Computed values

Calculations on a (1 1 0) slab of Cu2IrNi (P4mm, no. 99) (7.4 Å thick film) with DFT-PBEsol yield a vacuum work function of 5.08 eV.

With DFT-HSE06, we obtain for a (1 1 0) slab of Co2FeNi2Pt5 (P4/mmm, no. 123) (7.6 Å thick film) (remark: doubtful: the cells may be in different spin or electronic states, so their differences needn't come from the stated change) a vacuum work function of 4.79 eV.

With DFT (LDA), we obtain for a (11-20) slab of NiAs-type palladium monotelluride (6.2 Å thick film) a vacuum work function of 4.94 eV.

Calculations on the neutral Ti_Zr defect (site 2 of 2) in a sheet of PdTe8TiZr2 (calculated in a cell of 36 atoms) with DFT-r2SCAN yield a vacuum work function of 4.90 eV.

Calculations on a (11-20) slab of Ge4Pd2Pt (R-3m, no. 166) (3.9 Å thick film) with DFT-PBEsol yield a vacuum work function of 4.74 eV.

With DFT-HSE06, we obtain for the (001) surface of Sc2ZnN (Cmcm) (8.8 Å film) a vacuum work function of 3.46 eV.

With HISS, we obtain for a (100) film of Pt2ZnGa2 (about 14 Å thick (on the ordered crystal's own axes)) a vacuum work function of 5.03 eV.

With HSE12s, we obtain for the (110) surface of YZr2Ga (Cmcm) (12.5 Å film) a vacuum work function of 3.05 eV.

With optB86b-vdW, we obtain for the (0001) surface of Ru (R-3m) (17.1 Å film) a vacuum work function of 5.23 eV. In the lab, Ru (hcp, P63/mmc) shows a work function of 5.4 eV (single crystal, (0001) face).

With DFT (LDA), we obtain for a (1 0 0) slab of Al2Ti (Pmmn, no. 59) (7.7 Å thick film) a vacuum work function of 3.58 eV.

Calculations on the (10-10) surface of Hf2AlC MAX phase (P63/mmc) (14.0 Å film) with DFT-PBEsol yield a vacuum work function of 3.92 eV.

Calculations on a (101) slab of BiF2Sr2 (slab thickness of about 8 Å, surface indexed in the ordered cell) with DFT-PBEsol (remark: doubtful) yield a vacuum work function of 2.17 eV.

With DFT (LDA), we obtain for the (111) surface of RuIr3 (Pm-3m) (11.0 Å film) a vacuum work function of 5.72 eV.

Calculations on a (1 1 0) slab of MnTa3 (P4/mmm, no. 123) (8.8 Å thick film) with DFT-PBEsol yield a vacuum work function of 4.64 eV.

Calculations on the (10-10) surface of La3AuGa3Ge2 (P-62m) (12.6 Å film) with DFT-r2SCAN yield a vacuum work function of 2.56 eV.

Calculations on a (1 1 0) slab of AuBiCa (F-43m, no. 216) (19.4 Å thick film) with r2SCAN-L yield a vacuum work function of 3.41 eV.

With r2SCAN+SOC, we obtain for a (0 0 1) slab of As4Ca3Pd2 (C2/m, no. 12) (16.1 Å thick film) a vacuum work function of 4.23 eV.

Calculations on the (100) surface of Ta4CoSi (I422) (12.2 Å film) with DFT-r2SCAN yield a vacuum work function of 3.56 eV.

With DFT-HSE06, we obtain for a (1 0 0) slab of PdSbSr (I4_1md, no. 109) (6.7 Å thick film) a vacuum work function of 3.50 eV.

Calculations on a (1 0 0) slab of Pb3SSe4Sn2 (I4/mmm, no. 139) (6.4 Å thick film) with DFT (LDA) (remark: doubtful) yield a vacuum work function of 4.32 eV.

With r2SCAN+D3(BJ), we obtain for a two-dimensional (2D) nanosheet of HfNbS8Zr2 (C2/m, no. 12) (2-layer-thick film) a vacuum work function of 5.52 eV.

Calculations on a (100) slab of La4Pt4Sr (≈10-Å-thick layer with the outermost La substituted by Y, indices in the ordered crystal's lattice basis) with DFT-PBEsol yield a vacuum work function of 3.23 eV.

Calculations on a (1 0 0) slab of FeIr2 (C2/m, no. 12) (9.3 Å thick film) with r2SCAN+rVV10 (remark: not the ground state) yield a vacuum work function of 5.11 eV.

Calculations on the (11-20) surface of PtB (P-3m1) (7.7 Å film) with MGGAC yield a vacuum work function of 5.13 eV.

Calculations on a (10-11) slab of AuCo2Sn4 (R-3m, no. 166) (10.7 Å thick film) with DFT-PBEsol yield a vacuum work function of 4.39 eV.

With vdW-DF-C09, we obtain for the (100) surface of Co3Al2B2 (Cmmm) (5.8 Å film) (remark: doubtful: the cells may differ in a second way, such as a distortion that only some of them made, so their differences needn't come from the stated change) a vacuum work function of 4.37 eV.

With DFT (LDA), we obtain for a (001) slab of Nb2Ru (around 10 angstroms thick, outermost niobium swapped out for vanadium) a vacuum work function of 3.98 eV.

With DFT-r2SCAN, we obtain for a (11-20) slab of MgSc2Se (R-3m, no. 166) (5.4 Å thick film) a vacuum work function of 3.20 eV.

Calculations on the (100) surface of V5Ru2 (C2/m) (9.3 Å film) with optB88-vdW yield a vacuum work function of 4.22 eV.

With DFT-r2SCAN, we obtain for the (110) surface of CaLaS2 (P4/mmm) (17.2 Å film) a vacuum work function of 1.91 eV.

Calculations on the Bi_Hf defect in a sheet of HfS6Zr2 (substitution level 1/4) with DFT-HSE06 yield a vacuum work function of 7.08 eV.

With DFT-PBEsol, we obtain for the (100) surface of SnGe7C2 (I-4m2) (7.4 Å film) a vacuum work function of 4.61 eV.